compound & symmetry & system & method & remark & result & observed \\
\hline
Ta$_2$VO$_6$ & Cmmm & - & PBE & - & crystal density 8.090 g cm⁻³; avg. NN distance r$_{NN}$ 1.986 angstrom; a-axis lattice constant 6.726 angstrom; lattice parameter b 6.810 angstrom; length of lattice vector c 9.121 angstrom & - \\
ordered Hg$_{0.25}$Mg$_{0.75}$S & Pm & under 4.5 GPa & HSE06@PBE & - & calculated minimum direct band gap 2.980 eV & - \\
PbCdSeTe & Amm2 & under 4 GPa & PBE & - & DOS within ~0.2 eV of E$_F$ 0.126 states/eV per atom & - \\
Nb2Ti6Si7Ge & Pmmm & at 2 GPa & PBEsol & - & DOS within ~0.4 eV of E$_F$ 0.591 states/eV per atom & - \\
ordered CaCl$_{0.4}$Br$_{1.6}$ & P4/n & - & PET-OMAD-S (machine-learned potential) & without LO-TO splitting & highest phonon wavenumber at q = 0 (without LO–TO splitting) 224 cm^-1 & - \\
ordered WS$_{1.75}$Se$_{0.25}$ & P3m1 & under 2 GPa & SevenNet-0+D3(BJ) (machine-learned potential) & - & volume 17 Å³ per atom & - \\
trigonal Zn3SSeTe & P3m1 & - & Stillinger-Weber (force field) & - & incompressibility 91 GPa & - \\
SiO$_2$ (silica) & I4/mmm & - & PBE & - & electron band mass 0.58 m_e & SiO2 (amorphous): electron mass = 0.5 m_e (film, tunnelling effective mass, thermally grown thin oxide, Fowler-Nordheim tunnelling) \\